First-principles data

With r2SCAN+rVV10 with HSE06 band edges, we obtain for Fd-3m Ca2Ta2O7(110) on I41/amd TiO2(101) a valence offset (film less substrate) of 1.46 eV and a conduction offset (film less substrate) of 1.58 eV.

With r2SCAN+rVV10 with HSE06 band edges, we obtain for a BaAu₂O₄(100) [I4₁/a]/4H SiC(10-10) junction a valence offset (film less substrate) of -0.700 eV and a conduction offset (film less substrate) of -0.836 eV.

With r2SCAN+rVV10, we obtain for a film of Ag(110) [Fm-3m] on YNbO₄(010) [C2/c] a shortest distance across of 2.35 Å and an interface dipole of 0.320 eV.

Calculations on GaSc on amorphous HfO2 with r2SCAN with HSE06 band edges (remark: a learned potential made the glass; doubtful) yield a hole barrier of 4.58 eV.

Calculations on V(110) on baddeleyite-type HfO₂(−111) with r2SCAN+rVV10 with HSE06 band edges yield an electron barrier of 1.66 eV.

Calculations on CuZn(110) on TiO2-terminated SrTiO₃(001) with r2SCAN+rVV10 with HSE06 band edges yield an electron barrier of 0.394 eV.

Calculations on a film of YbHg(100) [Pm-3m] on KLaO₂(10-14) [R-3m] with r2SCAN+rVV10 yield a shortest distance across of 2.29 Å and an interface dipole of 3.26 eV.

With r2SCAN+rVV10, we obtain for a film of CuAl₂(110) [I4/mcm] on BaGeO₃(001) [P2₁2₁2₁] a shortest distance across of 1.86 Å and an interface dipole of 2.69 eV.

With r2SCAN+rVV10 with HSE06 band edges, we obtain for Cmce Ta3I7(001) on I41/a HfGeO4(001) a valence offset (film less substrate) of 2.86 eV and a conduction offset (film less substrate) of -2.14 eV.

With r2SCAN+rVV10, we obtain for a film of NbPd₃(112) [I4/mmm] on PbBr₂(001) [Pnma] a shortest distance across of 2.62 Å and an interface dipole of 0.927 eV.

Calculations on a film of Au(100) [Fm-3m] on InPS₄(100) [I-4] with r2SCAN+rVV10 (remark: this method failed a lab check: work of separation) yield a work of separation of 0.909 J/m².

Calculations on a film of MgPd(111) [Pm-3m] on LaNi₂(111) [Fd-3m] with r2SCAN+rVV10 yield a work of separation of 2.42 J/m², a shortest distance across of 2.59 Å and a contact potential of 1.73 eV.